Task: estimate the DFT (LDA) result for infinite-layer SrCuO2 in P4/mmm, No. 123 (biaxially strained by +1.6% in the (001) plane, cell otherwise fixed).
Answer: density of states within about 0.2 eV of the Fermi level 0.179 states/eV per atom, mean Fermi velocity 6.724 10⁵ m/s, energy relative to the unstrained cell 8.390 meV/atom and mean in-plane stress, positive in tension 6.489 GPa

Task: estimate the DFT-PBEsol result for Si3SnO6 in R-3m.
Answer: density of states within about 0.2 eV of the Fermi level 0.200 states/eV per atom, shear modulus (Hill average) 76.04 GPa, Young's modulus (Hill average) 184.2 GPa, Poisson's ratio (Hill average) 0.211, longitudinal speed of sound in a polycrystal 6.928 km/s and transverse speed of sound in a polycrystal 4.193 km/s

Q: What does AM05 give for BaSrMg in F-43m?
A: The density of states within about 0.2 eV of the Fermi level is 1.638 states/eV per atom and the mean Fermi velocity is 2.606 10⁵ m/s.

Task: estimate the DFT-PBEsol result for PdIrGe in P4/nmm, No. 129.
Answer: density of states within about 0.2 eV of the Fermi level 0.688 states/eV per atom, elastic constant C11 245.7 GPa, elastic constant C12 144.1 GPa, elastic constant C13 170.7 GPa, elastic constant C33 289.9 GPa and elastic constant C44 -6.40 GPa

Q: What does vdW-DF-C09 give for Y4Au3Li in P4/mmm, No. 123 (-1.2% (001) biaxial strain)?
A: The density of states within about 0.2 eV of the Fermi level is 0.687 states/eV per atom, the energy relative to the unstrained cell is 2.446 meV/atom and the mean in-plane stress, positive in tension is -1.378 GPa.

Task: estimate the hybrid DFT (HSE06) result for WNi3 in P6_3/mmc, No. 194 (in the WIr3 lattice) (remark: doubtful).
Answer: density of states within about 0.2 eV of the Fermi level 0.473 states/eV per atom

Task: estimate the WC result for Ca2Mg3La in P4/mmm, No. 123.
Answer: density of states within about 0.2 eV of the Fermi level 1.029 states/eV per atom

Task: estimate the hybrid DFT (HSE06) result for SrC6 in R-3m, No. 166.
Answer: density of states within about 0.2 eV of the Fermi level 0.201 states/eV per atom, shear modulus (Hill average) 97.34 GPa, Young's modulus (Hill average) 238.9 GPa, elastic constant C11 703.6 GPa, elastic constant C12 96.33 GPa and elastic constant C13 38.03 GPa